When the Σ9 CSL boundary in fcc Al (asymmetric tilt, (111)/(-1-15) planes, [1-10] axis) is calculated with DFT-r2SCAN, the shortest Al-Al distance is 2.69 Å.